{"formula": "As2 Cs2 O6 Pu1", "sg": "C2/m", "xc": "r2SCAN+rVV10 shifted to the HSE06 gap", "refractive index at 589 nm normal to the ab plane": 1.86, "nb(589 nm)": 2.07, "refractive index at 589 nm for light polarized along a": 2.09}
{"formula": "double perovskite NaSm2IrO6", "xc": "DFT-HSE06", "remark": "4f moments left out", "maximum magnitude of the atomic-sphere moment μ(Ir) [μB]": 0.91, "maximum magnitude of the atomic-sphere moment μ(O) [μB]": 0.17}
{"formula": "Bi1 H1 Rb2 Zn1", "sg": "P21/m", "xc": "DFT-HSE06", "theoretical energy gap [eV]": 1.7}
{"formula": "Cr2 Ga1 Se4", "sg": "Fd-3m", "xc": "DFT-r2SCAN", "average net Bader charge per Ga atom [e]": 0.99, "average net Bader charge per Cr atom [e]": 1.22, "average net Bader charge per Se atom [e]": -0.86}
{"formula": "Eu1 K2 O15 Ta5", "sg": "Pbam", "case": "151Eu Mössbauer parameters", "xc": "DFT-r2SCAN", "δ(Eu) relative to EuF3 [mm/s]": -1.6}
{"formula": "Co1 Ge4 Ir2", "sg": "C2/m", "xc": "DFT-r2SCAN", "germanium 4p occupation number per atom": 2.6, "normalized first moment of the occupied Ge 4p projected density of states about EF [eV]": -3.65}
{"formula": "Hg2CrPaO6", "sg": "R-3", "xc": "r2SCAN+U", "me* [m₀]": 0.64}
{"formula": "Ag1 Rh1 Y3", "sg": "C2/m", "xc": "DFT-r2SCAN", "real part of the dielectric constant at a wavelength of 633 nm": -3.4, "imaginary part of the dielectric constant at a wavelength of 633 nm": 14}